Computed values

compound  functional  remark  ETS − EIS, with the reactants adsorbed separately as the initial state [eV]
Al(N(CH3)2)3 + TiF4 → Al(N(CH3)2)3F + TiF3 (all species adsorbed, γ-TiAl(110), Al termination)  rev-vdW-DF2  this method missed its lab check  1.23
reaction Mo(C6H6)* + O* → Mo* + cyclo[CH(O)CHCHCHCHCH]* on Mo(110)  optB88-vdW//rev-vdW-DF2  the same calculation in rev-vdW-DF2 missed its lab check; only an estimate, as no saddle converged  1.93
step in which adsorbed AlH(CH3)2 and adsorbed TiCl4 react to give adsorbed AlH(CH3)2Cl and adsorbed TiCl3 on Al-terminated Al3Ti(110)  rev-vdW-DF2  this method missed its lab check; the program warned about an electronic state  0.48
the reaction AlH(CH3)2Cl* + TaCl4* → Al(CH3)2Cl* + TaHCl4* on Al-terminated Al3Ta(110)  optB88-vdW//rev-vdW-DF2  the same calculation in rev-vdW-DF2 missed its lab check; the program warned about an electronic state; the barrier may be too low, as DFT didn't follow the whole path; a much lower path may exist  1.49